Computed values

Formula  Symmetry  Case  Functional  Remark  Result
tetragonal Sr14CaMg  P4/mmm, no. 123  neutral Sr vacancy (V(Sr)) (site 2 of 5), periodic cell with 32 atoms  r2SCAN  -  DOS within ~0.4 eV of EF 1.220 states/eV per atom
HfW4O12  I4/mmm  Mo substituting for W, 1 in 16  SG4  -  DOS within ~0.4 eV of EF 0.288 states/eV per atom
Cu2ZnAlSe4  I-42m  Sn substituting for Al, 1 in 4  SCAN+rVV10  -  DOS within ~0.4 eV of EF 0.453 states/eV per atom
Mg2La8Ag4ZnCu  P2/m  -  r²SCAN+D4  -  DOS within ~0.4 eV of EF 0.967 states/eV per atom
hexagonal Ti2PSb  P63/mmc, no. 194  Ge-on-Sb substitution (Ge(Sb)), substitution level 1/8  r²SCAN+SOC  -  DOS within ~0.4 eV of EF 0.493 states/eV per atom
full-Heusler MnCo2Si  -  Ga-on-Si substitution (Ga(Si)), substitution level 1/8  HSE06  -  DOS within ~0.4 eV of EF 0.339 states/eV per atom; DOS spin polarization near EF 8.02 %; net spin magnetization integrated over the cell 40.12 Bohr magnetons; maximum spin magnetic moment on a single atom 3.482 Bohr magnetons
hexagonal Sb2Te  P-3m1  Se substituting for Te (6-fold site), 1 in 12  HSEsol  doubtful  DOS within ~0.4 eV of EF 0.096 states/eV per atom
monoclinic SrCaMoAgO6  Cm, no. 8  -  PBEsol  -  DOS within ~0.4 eV of EF 0.232 states/eV per atom
hexagonal Sc5Si3  P63/mcm, no. 193  -  MS1  -  DOS within ~0.4 eV of EF 0.570 states/eV per atom
monoclinic Cu11Ga3  Pm, no. 6  In-on-Ga substitution (In(Ga)) (site 1 of 2), substitution level 1/6  r2SCAN  -  DOS within ~0.4 eV of EF 0.287 states/eV per atom
tetragonal Y3Fe2B2N3  I4/mmm, no. 139  neutral B vacancy (V(B)), periodic cell with 50 atoms  SCAN+rVV10  -  DOS within ~0.4 eV of EF 0.238 states/eV per atom; DOS spin polarization near EF 2.05 %; net spin magnetization integrated over the cell 17.14 Bohr magnetons; maximum spin magnetic moment on a single atom 2.212 Bohr magnetons
MnAgAl2  P4/mmm  neutral Mn vacancy, 32-atom cell  r²SCAN+rVV10  -  DOS within ~0.4 eV of EF 0.331 states/eV per atom; DOS spin polarization near EF -9.17 %; net spin magnetization integrated over the cell 19.41 Bohr magnetons; maximum spin magnetic moment on a single atom 3.052 Bohr magnetons
monoclinic Y3ZrIr8  Cm, no. 8  neutral Y vacancy (V(Y)) (next to 12 Ir, 1 Y and 3 Zr), periodic cell with 36 atoms  HSE12s  doubtful: the average over energy may be far from the value at the Fermi level itself, and can even change the other way  DOS within ~0.4 eV of EF 0.589 states/eV per atom
trigonal Mo7CrN8  P3m1, no. 156  In-on-Mo substitution (In(Mo)) (site 3 of 3), substitution level 1/14  TM  -  DOS within ~0.4 eV of EF 0.444 states/eV per atom; DOS spin polarization near EF -9.40 %; net spin magnetization integrated over the cell 0.942 Bohr magnetons; maximum spin magnetic moment on a single atom 1.600 Bohr magnetons
rhombohedral V3Mo4  R-3, no. 148  neutral vanadium vacancy (Vac(V)), periodic cell with 28 atoms  r2SCAN  -  DOS within ~0.4 eV of EF 0.789 states/eV per atom
trigonal ZrCuSn  P31m, no. 157  neutral Cu antisite on the Sn site (Cu(Sn)) (3-fold site), periodic cell with 27 atoms  HSE03  -  DOS within ~0.4 eV of EF 0.398 states/eV per atom